a mean-field microkinetic model on rev-vdW-DF2 (worse than guessing on published processes) gives thermal ALD of PtSi on Si-terminated PtSi(011) (axes b < a < c) from Pt(acac)2, then SiHCl3, then H2 (doses: 10 Pa for 2 s then 100 Pa for 10 s then 100 Pa for 10 s, with 5 s purges, acac: acetylacetonate) (remark: this model missed its lab check; the model has no sink for the precursor's carbon, so any that stays limits growth; saturation is unsure, as dense layers rebuild the surface; no growth of PtSi, with solid SiO2 favoured; that may be false, as this functional puts deposition too far uphill) a net Pt growth per cycle (100 °C) of 0.00 atoms/nm², a net Si growth per cycle (100 °C) of 0.00 atoms/nm², a net Pt growth per cycle (200 °C) of 0.00 atoms/nm² and a net Si growth per cycle (200 °C) of 0.00 atoms/nm².